Computed values

Q: What does DFT (r2SCAN) give for AgBiS2 (No. 166)?
A: The electronic permittivity by r2SCAN is 15.02.

Q: What does DFT (r2SCAN) give for Ti3O (No. 163)?
A: The formation energy is -1.52 eV per atom.

Q: What does DFT-PBEsol give for Li6CdZn5V5SbO24 (P1)?
A: The magnetic moment is 0.00 μB per atom.

Q: What does r²SCAN+rVV10 give for Li2CuF4 (No. 227)?
A: The volume is 10.0 Å³ per atom.

Q: What does DFT (r2SCAN) give for CuAlTe2 (No. 26)?
A: The formation energy is -0.41 eV per atom.

Task: estimate the hybrid DFT (HSE06) result for CuMgPS4 (No. 82).
Answer: computed band gap 3.28 eV

Q: What does DFT (r2SCAN) give for TlIn2F7 (No. 12)?
A: The electronic permittivity by r2SCAN is 2.68.

Q: What does DD-RSH-CAM with spin-orbit coupling give for NbO(PO4) (P4/n)?
A: The computed band gap is 6.45 eV.